DFT results

C₄H₆I₂N₂Zn (No. 63), pressure: 2 GPa | GLLB-SC (remark: doubtful) | harmonic average of the effective mass of holes over crystal directions 0.835 mₑ
ilmenite ZnSnO₃ | mBJ (remark: doubtful) | harmonic average of the effective mass of holes over crystal directions 2.865 mₑ
SnPbCd₂Br₄I₄ (No. 2), ε_biax = +2.25% in the (100) plane | r²SCAN+rVV10 | harmonic average of the effective mass of holes over crystal directions 1.229 mₑ | strain energy 3.291 meV/atom | average in-plane stress (tensile positive) 0.627 GPa
C₁₄H₁₄Cl₂N₂OZn (No. 2), pressure: 3 GPa | r²SCAN+D3(BJ) (remark: doubtful) | harmonic average of the effective mass of holes over crystal directions 1.884 mₑ
Ge6S3Se2Te (Cm) | DFT (r2SCAN) (remark: doubtful: the gap is so narrow that the bands may be inverted) | harmonic average of the effective mass of holes over crystal directions 0.059 mₑ
AgAuZnSiS4 (I-4), +2% biaxial strain in the (001) plane | optB88-vdW (remark: doubtful) | harmonic average of the effective mass of holes over crystal directions 0.986 mₑ
Y4C3 (I-43d), at 4.5 GPa | mTASK | harmonic average of the effective mass of holes over crystal directions 0.209 mₑ
C28H30O2S2 (P-1) | SCC-DFTB+LJ (tight binding) (remark: doubtful) | harmonic average of the effective mass of holes over crystal directions 8.960 mₑ
ordered CdSe₀.₅Te₀.₅ (No. 115), +3% uniaxial deformation along [100] | r²SCAN+SOC | harmonic average of the effective mass of holes over crystal directions 0.170 mₑ
Na₂InBiI₆ (No. 146) | MGGAC | harmonic average of the effective mass of holes over crystal directions 0.480 mₑ
CsGeO₆Cl (No. 149), -0.8% uniaxial deformation along [11-20] | DFT (r2SCAN) (remark: doubtful) | harmonic average of the effective mass of holes over crystal directions 5.404 mₑ
CuCd2GaS4 (I-42m) | DFT (PBEsol) | harmonic average of the effective mass of holes over crystal directions 0.391 mₑ
defect chalcopyrite HgGa₂Se₄, +3% uniaxial deformation along [001] | DFT (PBEsol) | harmonic average of the effective mass of holes over crystal directions 0.211 mₑ | strain energy 2.162 meV/atom | tension-positive uniaxial stress 0.977 GPa
CaZrTeO₆ (No. 149) | DFT (PBEsol) (remark: doubtful) | harmonic average of the effective mass of holes over crystal directions 8.620 mₑ
CH3Cl3Sn (Pnma), +1.2% shear strain between [001] and [010] | r²SCAN+D3(BJ) (remark: doubtful) | harmonic average of the effective mass of holes over crystal directions 1.427 mₑ
Pb₃HgSe₄ (No. 1) | SCAN (remark: doubtful) | harmonic average of the effective mass of holes over crystal directions 0.172 mₑ
MgAg₂ZrSe₄ (No. 82) | rMS-RPBEl | harmonic average of the effective mass of holes over crystal directions 1.158 mₑ
TlVF8 (Amm2), +2% uniaxial strain along [001], other dimensions held | DFT (r2SCAN) (remark: doubtful) | harmonic average of the effective mass of holes over crystal directions 0.908 mₑ
Rb₂AgBr₇ (No. 139) | MS-PBEl | harmonic average of the effective mass of holes over crystal directions 0.607 mₑ
C₁₁H₂₄Cl₆Ga₂Te₂ (No. 2), pressure: 1 GPa | rVV10 (remark: doubtful) | harmonic average of the effective mass of holes over crystal directions 5.134 mₑ
KAuCl₄ (No. 14), uniaxial [010] strain of +2.4%, laterally clamped | DFT (r2SCAN) (remark: doubtful) | harmonic average of the effective mass of holes over crystal directions 3.037 mₑ
LaGaN₂ (No. 152) | DFT (r2SCAN) | harmonic average of the effective mass of holes over crystal directions 1.220 mₑ
SnS₂ (No. 227), [001], [110] shear strain component = +2.4% | DFT (PBEsol) | harmonic average of the effective mass of holes over crystal directions 0.775 mₑ | strain energy 1.442 meV/atom | τ_shear 0.834 GPa
ordered Sn₀.₆₂₅Ge₀.₃₇₅O (No. 99) | rev-vdW-DF2 | harmonic average of the effective mass of holes over crystal directions 2.134 mₑ
BSiAsN₄ (No. 146) | N12 | harmonic average of the effective mass of holes over crystal directions 1.361 mₑ
LaBiO₃ (No. 164), at the lattice parameters of YBiO₃ | DFT (r2SCAN) | harmonic average of the effective mass of holes over crystal directions 2.511 mₑ
ordered Ge₀.₇₅Sn₀.₂₅Se₀.₂₅Te₀.₇₅ (No. 160) | DFT (PBEsol) (remark: doubtful) | harmonic average of the effective mass of holes over crystal directions 0.082 mₑ
Rh2O3(II)-type Al₂O₃ | DFT (PBEsol) | harmonic average of the effective mass of holes over crystal directions 1.074 mₑ
Cd₂ZnSSe₂ (No. 36), -1.2% uniaxial deformation along [100] | mBJ | harmonic average of the effective mass of holes over crystal directions 0.516 mₑ
RbAuF₆ (No. 166) | DFT (PBEsol) (remark: doubtful: two programs disagree under PBEsol) | harmonic average of the effective mass of holes over crystal directions 4.044 mₑ
Rb₂SrCdP₂ (No. 115) | hybrid DFT (HSE06) (remark: doubtful) | harmonic average of the effective mass of holes over crystal directions 1.741 mₑ
InGaAlTe₃ (No. 8), ε_biax = +1.6% in the (001) plane | rev-vdW-DF2 | harmonic average of the effective mass of holes over crystal directions 0.585 mₑ | strain energy 2.642 meV/atom | average in-plane stress (tensile positive) 0.807 GPa